First-principles data

CdWN2 (P63/mmc) by DFT-PBEsol -> elastic tensor component C$_{33}$ 283.7 GPa, elastic tensor component C$_{44}$ 26.82 GPa, ν$_{VRH}$ 0.338, longitudinal sound speed in the polycrystalline material 5.085 km/s, aggregate shear-wave velocity V$_{S}$ 2.518 km/s, Debye temperature derived from elastic moduli 375.5 K
In$_{3}$Se$_{3}$S (R$\bar{3}$m) by DFT-PBEsol -> elastic tensor component C$_{33}$ 86.84 GPa, elastic tensor component C$_{44}$ 7.37 GPa, ν$_{VRH}$ 0.416, longitudinal sound speed in the polycrystalline material 3.475 km/s, aggregate shear-wave velocity V$_{S}$ 1.314 km/s, Debye temperature derived from elastic moduli 149.3 K
Hf$_{3}$TaSn$_{2}$ (P$\bar{3}$m1), on the lattice of Ti3TaSn2 by DFT-r2SCAN -> elastic tensor component C$_{33}$ 378.0 GPa, elastic tensor component C$_{44}$ 61.26 GPa, ν$_{VRH}$ 0.351, longitudinal sound speed in the polycrystalline material 4.670 km/s, aggregate shear-wave velocity V$_{S}$ 2.236 km/s, Debye temperature derived from elastic moduli 284.7 K
Nb$_{2}$NiAl$_{3}$ (R$\bar{3}$m) by DFT-r2SCAN -> elastic tensor component C$_{33}$ 333.0 GPa, elastic tensor component C$_{44}$ 117.8 GPa, ν$_{VRH}$ 0.214, longitudinal sound speed in the polycrystalline material 7.360 km/s, aggregate shear-wave velocity V$_{S}$ 4.437 km/s, Debye temperature derived from elastic moduli 594.8 K
Ti$_{2}$Cr$_{2}$C$_{3}$N (R$\bar{3}$m) by DFT-PBEsol -> elastic tensor component C$_{33}$ 561.1 GPa, elastic tensor component C$_{44}$ 189.1 GPa, ν$_{VRH}$ 0.250, longitudinal sound speed in the polycrystalline material 9.848 km/s, aggregate shear-wave velocity V$_{S}$ 5.684 km/s, Debye temperature derived from elastic moduli 908.9 K
LaRuPtSi2 (P4/nmm) by DFT-PBEsol -> elastic tensor component C$_{33}$ 221.2 GPa, elastic tensor component C$_{44}$ 63.02 GPa, ν$_{VRH}$ 0.316, longitudinal sound speed in the polycrystalline material 5.153 km/s, aggregate shear-wave velocity V$_{S}$ 2.671 km/s, Debye temperature derived from elastic moduli 342.8 K
Mg$_{2}$Hg$_{3}$Te$_{5}$ (I$\bar{4}$m2) by DFT-PBEsol -> elastic tensor component C$_{33}$ 47.14 GPa, elastic tensor component C$_{44}$ 17.39 GPa, ν$_{VRH}$ 0.353, longitudinal sound speed in the polycrystalline material 2.996 km/s, aggregate shear-wave velocity V$_{S}$ 1.429 km/s, Debye temperature derived from elastic moduli 147.5 K
Ga$_{7}$AlTe$_{8}$ (P3m1), on the lattice of Ga7AlSe8 by rVV10 -> elastic tensor component C$_{33}$ 117.8 GPa, elastic tensor component C$_{44}$ 24.05 GPa, ν$_{VRH}$ 0.319
CuHg2GaS4 (I-42m) by DFT-r2SCAN -> elastic tensor component C$_{33}$ 93.20 GPa, elastic tensor component C$_{44}$ 28.56 GPa, ν$_{VRH}$ 0.355, longitudinal sound speed in the polycrystalline material 3.992 km/s, aggregate shear-wave velocity V$_{S}$ 1.891 km/s, Debye temperature derived from elastic moduli 225.6 K
Ba$_{5}$Sn (P4/mmm) by DFT-PBEsol -> elastic tensor component C$_{33}$ 11.46 GPa, elastic tensor component C$_{44}$ 9.15 GPa, ν$_{VRH}$ 0.275, longitudinal sound speed in the polycrystalline material 2.049 km/s, aggregate shear-wave velocity V$_{S}$ 1.142 km/s, Debye temperature derived from elastic moduli 102.1 K
Al4P2AsSb (P3m1) by optPBE-vdW -> elastic tensor component C$_{33}$ 144.9 GPa, elastic tensor component C$_{44}$ 30.47 GPa, ν$_{VRH}$ 0.258, empirically predicted hardness H$_{V}$ 5.781 GPa, longitudinal sound speed in the polycrystalline material 6.066 km/s, aggregate shear-wave velocity V$_{S}$ 3.464 km/s
YTlSe2 (R-3m) by DFT-PBEsol -> elastic tensor component C$_{33}$ 78.11 GPa, elastic tensor component C$_{44}$ 31.13 GPa, ν$_{VRH}$ 0.257, longitudinal sound speed in the polycrystalline material 3.438 km/s, aggregate shear-wave velocity V$_{S}$ 1.967 km/s, Debye temperature derived from elastic moduli 214.9 K
MgCd4STe4 (I-4m2), on the lattice of MgHg4STe4 by DFT-PBEsol -> elastic tensor component C$_{33}$ 49.75 GPa, elastic tensor component C$_{44}$ 19.16 GPa, ν$_{VRH}$ 0.345, longitudinal sound speed in the polycrystalline material 3.382 km/s, aggregate shear-wave velocity V$_{S}$ 1.644 km/s, Debye temperature derived from elastic moduli 172.5 K
BaSb4O6 (P4/mmm), on the lattice of BaV4O6 by DFT-r2SCAN -> elastic tensor component C$_{33}$ 597.7 GPa, elastic tensor component C$_{44}$ 63.01 GPa, ν$_{VRH}$ 0.392, longitudinal sound speed in the polycrystalline material 7.728 km/s, aggregate shear-wave velocity V$_{S}$ 3.259 km/s, Debye temperature derived from elastic moduli 494.2 K
W$_{3}$Pt$_{2}$Ni (P4/mmm) by DFT-r2SCAN -> elastic tensor component C$_{33}$ 485.9 GPa, elastic tensor component C$_{44}$ 187.5 GPa, ν$_{VRH}$ 0.290, longitudinal sound speed in the polycrystalline material 5.169 km/s, aggregate shear-wave velocity V$_{S}$ 2.810 km/s, Debye temperature derived from elastic moduli 382.5 K
CaCu6Ge2 (P4/mmm) by DFT-r2SCAN -> elastic tensor component C$_{33}$ 160.3 GPa, elastic tensor component C$_{44}$ 63.31 GPa, ν$_{VRH}$ 0.316, longitudinal sound speed in the polycrystalline material 4.783 km/s, aggregate shear-wave velocity V$_{S}$ 2.479 km/s, Debye temperature derived from elastic moduli 337.1 K
Sc$_{4}$Ag$_{2}$HgAl (R$\bar{3}$m), on the lattice of Sc4Ag2ZnAl by DFT-r2SCAN -> elastic tensor component C$_{33}$ 189.2 GPa, elastic tensor component C$_{44}$ 33.25 GPa, ν$_{VRH}$ 0.339, longitudinal sound speed in the polycrystalline material 4.760 km/s, aggregate shear-wave velocity V$_{S}$ 2.350 km/s, Debye temperature derived from elastic moduli 291.4 K
SrNiO$_{2}$ (P4/mmm) by DFT-r2SCAN -> elastic tensor component C$_{33}$ 183.3 GPa, elastic tensor component C$_{44}$ 63.09 GPa, maximum local spin moment 0.901 μB
LaCoSb (I41md) by DFT-HSE06 (remark: doubtful: it relaxed to a cell whose proportions differ from the given one's by over 8%) -> elastic tensor component C$_{33}$ 163.5 GPa, elastic tensor component C$_{44}$ 34.34 GPa, ν$_{VRH}$ 0.319, longitudinal sound speed in the polycrystalline material 4.284 km/s, aggregate shear-wave velocity V$_{S}$ 2.208 km/s, Debye temperature derived from elastic moduli 257.9 K
KTaO$_{2}$ (P6$_{3}$/mmc) by DFT-PBEsol -> elastic tensor component C$_{33}$ 298.9 GPa, elastic tensor component C$_{44}$ 76.63 GPa, ν$_{VRH}$ 0.236, longitudinal sound speed in the polycrystalline material 5.932 km/s, aggregate shear-wave velocity V$_{S}$ 3.486 km/s, Debye temperature derived from elastic moduli 496.9 K
SrPbTe$_{2}$ (P4/mmm) by optB88-vdW -> elastic tensor component C$_{33}$ 102.1 GPa, elastic tensor component C$_{44}$ 12.36 GPa, ν$_{VRH}$ 0.265, longitudinal sound speed in the polycrystalline material 3.305 km/s, aggregate shear-wave velocity V$_{S}$ 1.869 km/s, Debye temperature derived from elastic moduli 186.8 K
RbKNaAs (P63mc) by DFT-PBEsol -> elastic tensor component C$_{33}$ 21.97 GPa, elastic tensor component C$_{44}$ 9.17 GPa, median photon energy of the optical transitions 2.323 eV, ν$_{VRH}$ 0.248, longitudinal sound speed in the polycrystalline material 3.214 km/s, aggregate shear-wave velocity V$_{S}$ 1.860 km/s
Cu$_{8}$Ru (I4/mmm) by DFT-PBEsol -> elastic tensor component C$_{33}$ 213.8 GPa, elastic tensor component C$_{44}$ 93.76 GPa, ν$_{VRH}$ 0.364, longitudinal sound speed in the polycrystalline material 5.134 km/s, aggregate shear-wave velocity V$_{S}$ 2.372 km/s, Debye temperature derived from elastic moduli 351.1 K
NaCdI$_{3}$ (R$\bar{3}$) by DFT-r2SCAN -> elastic tensor component C$_{33}$ 28.40 GPa, elastic tensor component C$_{44}$ 7.27 GPa, ν$_{VRH}$ 0.336, longitudinal sound speed in the polycrystalline material 2.496 km/s, aggregate shear-wave velocity V$_{S}$ 1.240 km/s, Debye temperature derived from elastic moduli 124.5 K